* La2Au3Zn4In in P-4m2: r²SCAN field gradient Vzz (La) 6.52 ×10²¹ V/m², field gradient's asymmetry (La) 0.07, quadrupole coupling size (La) 32.5 MHz, highest NQR line (La) 6.95 MHz, field gradient Vzz (In) -11.4 ×10²¹ V/m², field gradient's asymmetry (In) 0.00
* yttrium aluminum selenide (Y3AlSe6) in Cmc21, orthorhombic: r²SCAN+rVV10 field gradient Vzz (Al) 0.88 ×10²¹ V/m², field gradient's asymmetry (Al) 0.82, quadrupole coupling size (Al) 3.13 MHz, highest NQR line (Al) 0.853 MHz